DFT results

r2SCAN gives B5P3Sb2 in #160 (biaxially strained by +1% in the (0001) plane) an energy relative to the unstrained cell of 3.004 meV/atom and a mean in-plane stress, positive in tension of 3.320 GPa.

r2SCAN predicts that Al3NPAs in #156 (+1% biaxial (11-20) strain at constant perpendicular cell length) has an energy relative to the unstrained cell of 2.509 meV/atom and a mean in-plane stress, positive in tension of 2.288 GPa.

r2SCAN gives Ba2IrNiO6 in #225 (biaxially strained by +2% in the (001) plane) (remark: doubtful: two programs disagree under PBEsol) an energy relative to the unstrained cell of 6.799 meV/atom and a mean in-plane stress, positive in tension of 4.031 GPa.

MACE-MPA-0+D3(BJ) (machine-learned potential) gives InSbS4 in #10 (-1% [010] uniaxial strain) (remark: doubtful: it relaxed to a cell whose proportions differ from the given one's by over 8%) an energy relative to the unstrained cell of 0.672 meV/atom and a uniaxial stress, positive in tension of -0.998 GPa.

PBEsol gives Ba2BeN2 in #139 (uniaxial ε_[100] = +1.5%, ε⊥ = 0) an energy relative to the unstrained cell of 1.286 meV/atom and a uniaxial stress, positive in tension of 1.512 GPa.

r2SCAN gives ordered ZnS0.5Te0.5 in #156 (uniaxial ε_[11-20] = +3%, ε⊥ = 0) an energy relative to the unstrained cell of 6.282 meV/atom and a uniaxial stress, positive in tension of 2.712 GPa.

PET-OMAD-S (machine-learned potential) predicts that CdZn2S3 in #156 (+2.4% biaxial (11-20) strain at constant perpendicular cell length) has an energy relative to the unstrained cell of 11.78 meV/atom and a mean in-plane stress, positive in tension of 3.561 GPa.

r²SCAN+D3(BJ)-ATM gives Cs2PdH4 in #136 (+3.6% [001] uniaxial strain) an energy relative to the unstrained cell of 1.181 meV/atom and a uniaxial stress, positive in tension of 0.449 GPa.

r2SCAN predicts that Ca4H6BrCl in #12 (biaxially strained by +1.5% in the (010) plane) has an energy relative to the unstrained cell of 1.717 meV/atom and a mean in-plane stress, positive in tension of 1.218 GPa.

PET-OMat-S (machine-learned potential) predicts that β-Sn in #141 (+2.4% biaxial (100) strain at constant perpendicular cell length) has an energy relative to the unstrained cell of 9.018 meV/atom and a mean in-plane stress, positive in tension of 2.064 GPa.

SevenNet-0 (machine-learned potential) predicts that ordered Sn0.125Ge0.75Si0.125 in #82 (biaxially strained by +2% in the (001) plane) has an energy relative to the unstrained cell of 3.229 meV/atom and a mean in-plane stress, positive in tension of 1.042 GPa.

MACE-MPA-0 (machine-learned potential) gives Sn4Ge7Si in #156 (biaxially strained by -2% in the (0001) plane) an energy relative to the unstrained cell of 7.501 meV/atom and a mean in-plane stress, positive in tension of -2.278 GPa.

PET-OMat-S (machine-learned potential) predicts that 1T-PtTe2 (uniaxial ε_[11-20] = +1%, ε⊥ = 0) has an energy relative to the unstrained cell of 1.145 meV/atom and a uniaxial stress, positive in tension of 1.379 GPa.

vdW-DF3-opt1 gives Cu2ScAlSe4 in #121 (biaxially strained by +1% in the (001) plane) an energy relative to the unstrained cell of 0.814 meV/atom and a mean in-plane stress, positive in tension of 0.663 GPa.

PET-OMat-S (machine-learned potential) gives MnGaGe in P4/nmm (+1.5% shear strain between [110] and [001]) an energy relative to the unstrained cell of 0.650 meV/atom and a shear stress of 0.905 GPa.

EAM (force field) gives MgPd5 in #65 (biaxially strained by -1.2% in the (001) plane) an energy relative to the unstrained cell of 1.333 meV/atom and a mean in-plane stress, positive in tension of -1.200 GPa.

PET-OMat-S (machine-learned potential) gives CaZrN2 in #166 (+1% biaxial (0001) strain at constant perpendicular cell length) an energy relative to the unstrained cell of 3.484 meV/atom and a mean in-plane stress, positive in tension of 4.091 GPa.

PBEsol predicts that ZrGeO4 in #88 (biaxially strained by +4.5% in the (001) plane) has an energy relative to the unstrained cell of 55.12 meV/atom and a mean in-plane stress, positive in tension of 17.52 GPa.

HSE06 predicts that HgGa4P4Te in R3m (-2.4% biaxial strain in the (0001) plane) has an energy relative to the unstrained cell of 13.80 meV/atom and a mean in-plane stress, positive in tension of -4.220 GPa.

WC gives RbMgCl3 in Pm-3m (+1% biaxial strain in the (110) plane) an energy relative to the unstrained cell of 1.043 meV/atom and a mean in-plane stress, positive in tension of 0.663 GPa.

r2SCAN gives Ga2SbS4 in #87 (biaxially strained by +0.8% in the (001) plane) an energy relative to the unstrained cell of 0.496 meV/atom and a mean in-plane stress, positive in tension of 0.325 GPa.

PET-OMAD-S+D3(BJ) (machine-learned potential) predicts that Ba2SrCl6 in P-62m (+4.5% shear strain between [1-100] and [0001]) has an energy relative to the unstrained cell of 3.720 meV/atom and a shear stress of 1.028 GPa.

r2SCAN predicts that KCd2InSe4 in #121 (biaxially strained by +3% in the (001) plane) has an energy relative to the unstrained cell of 2.669 meV/atom and a mean in-plane stress, positive in tension of 0.587 GPa.

optB86b-vdW predicts that PdSe2 in #61 (+1% [100] uniaxial strain) has an energy relative to the unstrained cell of 0.194 meV/atom and a uniaxial stress, positive in tension of 0.400 GPa.